First-principles data

When the ligand transfer F* + HBr → Br* + HF, which hands Br to a top Si atom (originally bonded to 3 O and 1 F) on α-cristobalite SiO2(101) with 4.9 F per nm² (1.63 nm² cell) is calculated with ωB97M-V//r2SCAN+rVV10 with a CCSD(T) cluster correction (remark: not checked against measurements), the adsorption energy before reaction (negative if bound) is -0.22 eV, the energy change of reaction, separated reactants to products after desorption is 0.61 eV, the energy of reaction from the isolated reactants to the adsorbed products, without desorption is 0.43 eV and the energy change on desorption of the gaseous product is 0.18 eV.